First-principles data

With hybrid DFT (HSE06), we obtain for Mg on Zn's site with added H near the interface of amorphous Al2O3 on amorphous InGaZn4O7 (2.4 Å into the amorphous InGaZn4O7 from interface 1) (remark: one site in one model; not checked against measurements) a dissociation energy for release of a free H atom, E_F = E_VBM of a-InGaZn₄O₇ of 5.17 eV, an E_bind of H (isolated-atom reference, positive = stable against loss of the atom), E_F at mid-gap of amorphous InGaZn₄O₇ of 3.94 eV and an E_bind of H (isolated-atom reference, positive = stable against loss of the atom), E_F at the amorphous InGaZn₄O₇ CBM of 2.70 eV.

With DFT (r2SCAN), we obtain for Mn migration by the vacancy mechanism in RuAl (Pm-3m) (on Al's site, paired with a vacancy of Al, rich limits set by the pure elements or spontaneous vacancies, ignoring other compounds) (remark: this method missed its lab check; the vacancy wasn't relaxed in its final electronic state; diffusion in real samples may be far faster) an E_a for diffusion, equilibrium c_v, Ru-rich of 6.51 eV and an E_a for diffusion, equilibrium c_v, Al-rich of 7.93 eV.